Simulation summary

* orthorhombic Ca3Zn4 (space group Immm, No. 71): optB88-vdW DOS within ~0.4 eV of EF 0.683 states/eV per atom